* loss of one H atom from adsorbed CHNH2 to the Al/Ni-terminated NiAl(110) surface, leaving CHNH* and H*: RPBE//rev-vdW-DF2 (remark: not checked against measurements) reaction energy at infinite separation of the adsorbed species -0.13 eV
* hydroxylated anatase TiO2(001), with 4.7 terminal OH per nm², O atom (bonded to H and C, and to Ti of the surface) of intact adsorbed iPrOH, coverage 0.78 per nm²: r²SCAN ΔSCF on r²SCAN+rVV10 geometries (remark: the real surface's full reconstruction is left out) O 1s XPS binding energy referred to the vacuum level of the surface before adsorption and calibrated to a single measured peak 538.81 eV, O 1s relative binding energy (substrate line set to zero) 3.16 eV, initial-state contribution to the substrate-referenced oxygen 1s binding-energy shift 1.30 eV, relaxation contribution to the O 1s chemical shift with respect to the substrate peak 1.86 eV
* wurtzite AlN with Ca on 8.33% of the cation sites and Ti on 8.33% of the cation sites, (0001) film at +3% biaxial strain, one quasi-random Al40Ca4Ti4N48 cell: PBEsol (remark: the same calculation in r2SCAN+rVV10 missed its lab check) electromechanical coupling factor kt² 23.8 %
* gaseous CHF2CF2CH2F, name: 1,1,2,2,3-pentafluoropropane: CCSD(T)//ωB97X-D3(BJ) (remark: not checked against measurements; the ion is at best metastable) AEA (anion consists of loosely bound fragments) 0.01 eV
* second transition state in the aqueous oxidation of the Si-Si bond of Si(SiH3)2(OH)-SiH3 (a cluster model of silicon) by peracetic acid, 3 further explicit waters, etchant at 1 mol/L, multistep oxidation; at this point: Si-O forms, Si-Si breaks and O-O breaks: ωB97M-V/SMD//B3LYP-D4 Si–Si(leaving group) Wiberg bond index 0.79, IAO net charge q(Si) of the central atom 0.74 e, partial charge on the leaving silicon from intrinsic atomic orbital analysis 0.32 e
* the aqueous cleavage of the Si-O bond of Si(OSiH3)2Cl-OSiH3 (a cluster model of SiO2) by acid hydrolysis with H3O⁺, 3 further explicit waters, etchant at 1 mol/L, a second alternative to the lowest path found, associative path: r²SCAN-D4/SMD//B3LYP-D4 (remark: this method missed its lab check; probably too high, as the hydronium must stay beside the bond) Gibbs free energy of activation ΔG‡ at 25 °C for the greatest climb from the reactants or any previously reached minimum 125.5 kJ/mol
* Si(111) surface with each topmost Si atom bonded to one H atom, etch step (*Si)GeH(OH)2 + HF(g) + H2O(g) → *SiH + GeHF(OH)2(g) + H2O(g) (HF breaking the last Ge-Si back bond, with H2O as the proton's relay), computational cell spanning 1.15 nm² in the surface plane: transition-state theory on HSE06-D3(BJ)//r²SCAN+rVV10 (remark: r2SCAN+rVV10 missed its lab check on barriers) log10 of the rate constant in s⁻¹ for passage from the adsorbed state through the TS at 25 °C -21.3, log10 of the rate constant in s⁻¹ for passage from the adsorbed state through the TS at 250 °C -6.6, log10 of the rate constant in s⁻¹ for passage from the adsorbed state through the TS at 600 °C 1.2
* In-Zn-O in the amorphous phase (In:Zn at. ratio 1:3), O atom (bonded to 1 In and 3 Zn at 1.98 to 2.27 Å), quenched structure 4, no defects: r²SCAN with semicore states (remark: such values missed their lab check; a learned potential made the glass) C_Q(¹⁷O) 2.02 MHz
* Ga-Zn-O in the amorphous phase (Ga:Zn at. ratio 1:2), O atom (bonded to 1 Ga and 3 Zn; 3.08 Å from the defect) at interstitial H (charge -1; as H on metal; nearest metals Zn at 1.6 Å, Zn at 1.8 Å, Zn at 2.8 Å, Zn at 3.2 Å and Ga at 3.3 Å): r2SCAN (remark: not checked against measurements; a learned potential made the glass; usually not the lowest form at this charge; includes a lasting rearrangement of the glass; without the cell's charged background, about 0.2 eV higher per unit of positive charge; with the core hole its sign may differ) O 1s XPS binding energy shift (initial-state approximation) referenced to the mean of all O sites in the defect-free film -0.26 eV, O 1s BE shift (initial state only, same atom, defective minus pristine) 0.10 eV
* one additional H atom incorporated in an amorphous TiN matrix, in one cell, at the highest saddle of the easiest endless path, with nearby atoms N 1.31, N 1.37, Ti 2.07, Ti 2.13, Ti 2.36, Ti 2.54, Ti 2.58 Å away, without zero-point energy: PBEsol on rescaled r²SCAN geometries (remark: not checked against measurements; for H in metallic glasses such barriers are mostly above the measured ones; a learned potential made the glass) activation energy of permeability (per atom, from H2 gas) 1.06 eV, activation barrier for diffusion 1.92 eV
* rock-salt MgO with 4 Ba for Mg in 16 formula units, one quasi-random cell, stress-free: r²SCAN+rVV10 (remark: not checked against measurements; the rock-salt cell is probably only metastable; the rock-salt cell is partly reconstructed) energy relative to 0.75 rock-salt MgO + 0.25 rock-salt BaO 562.2 meV per formula unit
* antipolar ZrO2 (Pbca, No. 61) with 3.12% N occupancy of the anion positions and 1.56% of the O positions unoccupied to compensate, Zr32O61N2 cell at its equilibrium lattice parameters: r²SCAN+rVV10 cell volume normalized per cation site 33.81 Å³
* Ga-Zn-O in the amorphous phase (Ga:Zn at. ratio 2:1), H atom (neighbours Ga at 1.69 Å (which has 4 O), Ga at 1.76 Å (5 O); nearest O at 2.45 and 2.46 Å) at interstitial H (charge -1; as H on metal; nearest metals Ga at 1.7 Å, Ga at 1.8 Å, Ga at 3.2 Å, Ga at 3.3 Å and Ga at 3.6 Å): LAK on r²SCAN geometries (remark: such values missed their lab check, which had only other elements; a learned potential made the glass; usually not the lowest form at this charge; includes a lasting rearrangement of the glass) NQCC C_Q for ²H 0.056 MHz, EFG asymmetry parameter η 0.61
* polar Pca2₁ phase of Hf0.5Zr0.5O2 with 6.25 cat.% Sc and compensating vacancies on 1.56% of O sites, (111) film, equibiaxial strain +2%, one SQS realization, cell contents Hf15Zr15Sc2O63: r²SCAN+rVV10 (remark: not checked against measurements) computed band gap Eg (counting any defect levels) 3.9 eV
* (101) surface of α-cristobalite SiO2 with a single-silanol density of 4.9 nm⁻², etch step (*O)3Ge(OH) + HCl(g) → (*O)3GeCl + H2O(g) (HCl replacing OH; Ge in place of the reacting Si atom), computational cell spanning 1.63 nm² in the surface plane: r²SCAN+rVV10 outward surface dipole change per cell from before to after the step, with any gas-phase product removed 0.12 e Å
* single gas-phase pair of neutral Sc and Os atoms, lowest-energy electronic state found: scalar-relativistic r²SCAN energy of the next electron configuration found above the lowest at 0.3 Å separation 0.37 eV, energy of the next electron configuration found above the lowest at 0.35 Å separation 0.67 eV, energy of the next electron configuration found above the lowest at 0.4 Å separation 0.81 eV, energy of the next electron configuration found above the lowest at 0.45 Å separation 0.71 eV, energy of the next electron configuration found above the lowest at 0.5 Å separation 0.26 eV, energy of the next electron configuration found above the lowest at 0.6 Å separation 0.29 eV
* polar Pca2₁ phase of HfO2 with 3.12 cat.% Ca and compensating vacancies on 1.56% of O sites, film orientation (001), biaxial strain 0%, one Hf31CaO63 SQS, switching path: uniform, via tetragonal: r²SCAN+rVV10 average anion displacement during polarization switching, measured against the cations 0.536 Å, effective charge per anion over the polarization reversal path -1.95 e
* the gas-phase dissociative electron attachment e⁻ + V(O)Me → VO + CH3⁻: PBE0-D3(BJ)//ωB97X-D3(BJ) (remark: not checked against measurements) thermodynamic threshold energy at 0 K 2.26 eV
* TaN (space group P-6m2), freestanding (0001) thin film (t = 0.72 nm), 5 atomic layers, Ta-terminated on both sides, ordered N adlayer of 6.7 atoms/nm² on the top surface, T = 300 K, transport along [11-20]: RPBE on rescaled r²SCAN geometries (remark: not checked against measurements) ballistic Landauer conductance per unit width at μ − EF = -0.2 eV 7.76 G₀/nm, ballistic Landauer conductance per unit width at μ − EF = -0.1 eV 7.67 G₀/nm, ballistic Landauer conductance per unit width at μ − EF = +0.1 eV 6.65 G₀/nm, ballistic Landauer conductance per unit width at μ − EF = +0.2 eV 6.45 G₀/nm
* amorphous organosilicate dielectric (SiCOH) averaging 0.33 methyl groups per silicon atom (simulated as Si30C10O55H30), one N2 molecule, one amorphous cell, at the diffusion path's bottleneck, nearest atom 0.53 Å from its center in the gas-free matrix, minimum penetrant–matrix distance N–H 2.46 Å: r²SCAN+rVV10 (remark: the glass is a bond-switching model) hopping distance for the barrier crossing 9.7 Å, maximum net displacement of a glass atom in the jump over the barrier 1.8 Å, energy barrier for that single jump from its higher-energy side at coarser settings 0.79 eV, single-hop migration barrier from the deeper site (coarser settings) 0.80 eV
* 4H-SiC (space group P63mc), B on Si's site, on the 2b site with 4 C neighbours at a mean 1.89 Å, in the growth that favours it most, with chemical potentials relative to the elements of -0.16 eV for B and -0.59 eV for Si: r²SCAN with HSE06 band edges + a hydrogenic model with r²SCAN's band mass (remark: not checked against measurements) E_f(q = 0, EF = E_VBM) 2.79 eV
* Al-terminated θ-CuAl2(110) with one surface Al vacancy per cell, cut with its top layer 1.35 Å above the next (Al) layer, termination variant 1, 163 Å² surface cell: LAK + Boltzmann transport (remark: the same calculation in r2SCAN missed its lab check on pure metals) 1 − p, with p the Fuchs specularity parameter (0 for specular reflection) 0.619, (ρ_film − ρ0)·t/2 for a thick film with two identical surfaces, averaged over current directions 8.32 μΩ cm nm, dρ/d(1/t) per surface in the thick-film limit, J ∥ [001] 6.90 μΩ cm nm, dρ/d(1/t) per surface in the thick-film limit, J ∥ [1-10] 9.75 μΩ cm nm, effective diffuse-scattering area per defect 37.2 Å², increase in ρt over the clean surface, normalized to 1 defect per nm² 5.00 μΩ cm nm
* V_O near the interface of SiO2 and Si3N4, with SiO2 on top, at a depth of 0.2 Å in amorphous Si3N4 from interface 1, 2-fold coordinated by Si: HSE06 (remark: one site in one model; one charge is only metastable; the glass itself may hold the carrier; the defect moves or rebonds away from this site; this method missed its lab check; includes rebonding) vertical trap level ET − EV(a-Si3N4) for charge +1 → 0 3.32 eV, relaxation energy after the vertical transition from charge +1 to 0 4.13 eV, configuration-coordinate difference ΔQ between the +1 and 0 charge states 20.6 amu^½ Å
* the gas-phase addition OsO4 + H2 → OsH(O)3(OH): PW6B95-D3(BJ)//ωB97X-D3(BJ) (remark: not checked against measurements) ΔH‡ (298 K, singlet path, vs. separated reactants) 227.4 kJ/mol
* GaSb model cluster Ga(OH)2(H2O)-SbH2 at the second intermediate of its gallium–antimony bond cleavage by H3PO4 in aqueous medium, 3 further explicit waters, etchant at 1 mol/L, a path on which the metal first binds the new group; at this point: with the bond whole and a new group other than water on the metal: ωB97M-V/SMD//B3LYP-D4 Wiberg index of the scissile Ga–Sb bond to the leaving group 0.74, IAO net charge q(Ga) of the central atom 1.13 e, partial charge on the leaving antimony from intrinsic atomic orbital analysis 0.69 e
* Si-O bond cleavage in Si(OH)F2-OH by H3PO4 in aqueous solution, 3 added explicit waters, c(etchant) = 1 mol/L, along the associative path: ωB97M-V/SMD//B3LYP-D4 (remark: this method missed its lab check) Gibbs free energy of association of the separated reactants into the reactant complex at 25 °C 17.4 kJ/mol, activation free energy from the separated reactants to the first transition state (Si–O bond formation) at 25 °C 33.5 kJ/mol, G_rel of the 1st intermediate (adduct, T = 25 °C, referenced to separated reactants) 21.0 kJ/mol, relative free energy at 25 °C of the adduct formed as the second intermediate, with the sum of the isolated reactants set to zero 29.0 kJ/mol, Gibbs free energy of the third intermediate (adduct) relative to the separated reactants at 25 °C 30.2 kJ/mol, free energy at 25 °C of the third activated complex (cleavage of the Si-O bond) with the separated reactants taken as zero 34.5 kJ/mol
* CH(ad) + O(ad) → C(ad) + OH(ad) on (0001)-oriented Co: r²SCAN+rVV10//rev-vdW-DF2 (remark: not checked against measurements) reaction energy at infinite separation of the adsorbed species 0.52 eV
* vapor-phase exchange reaction of PtCl2(CO)2 with SiH3N(CH3)2 yielding Pt(N(CH3)2)Cl(CO)2 and SiH3Cl: ωB97M-V//ωB97X-D3(BJ) (remark: not checked against measurements) 298 K reaction enthalpy 41.7 kJ/mol, ΔG_rxn (100 °C, 1 bar) 48.5 kJ/mol, ΔG_rxn (200 °C, 1 bar) 50.6 kJ/mol, ΔG_rxn (300 °C, 1 bar) 52.7 kJ/mol, ΔG_rxn (400 °C, 1 bar) 54.9 kJ/mol
* unimolecular gas-phase decomposition of CHF2CF2CH2F to CHF2CF2 + CH2F, parent molecule: 1,1,2,2,3-pentafluoropropane: r²SCAN-D4//ωB97X-D3(BJ) (remark: not checked against measurements) 0 K bond dissociation energy 3.66 eV
* zinc-blende BP, B-site Hf, charge state +1, off-center Hf, free-carrier scattering neglected, defect concentration 1×10²⁰ cm⁻³: HSE06 (partly with r²SCAN force constants) + T-matrix and Boltzmann transport (remark: the same calculation in r2SCAN missed its lab check on dopants that give free carriers; from a small supercell, whose images affect the defect strongly) mean phonon relaxation rate due to defect scattering at 1.5 THz 1.8 ns⁻¹, mean phonon relaxation rate due to defect scattering at 2 THz 9.6 ns⁻¹, mean phonon relaxation rate due to defect scattering at 3 THz 610 ns⁻¹, mean phonon relaxation rate due to defect scattering at 4 THz 170 ns⁻¹, mean phonon relaxation rate due to defect scattering at 6 THz 120 ns⁻¹, mean phonon relaxation rate due to defect scattering at 8 THz 170 ns⁻¹
* gaseous MoI5, name: molybdenum pentaiodide: B2GP-PLYP-D3(BJ)//ωB97X-D3(BJ) (remark: not checked against measurements; probably a little low, as the bonds to iodine come out too short) E(neutral) − E(anion) with both at the neutral equilibrium geometry 3.03 eV, VDE (anion) 3.53 eV
* an isolated pair of neutral Se and Zr atoms, lowest electronic state found, relative to the separate atoms: scalar-relativistic r²SCAN (remark: not checked against measurements; r2SCAN's free Zr atom has a configuration that isn't the lowest in CCSD(T)) E_int at R = 1.6 Å 10.43 eV, E_int at R = 1.8 Å 0.748 eV, E_int at R = 2 Å -3.506 eV, E_int at R = 2.2 Å -5.001 eV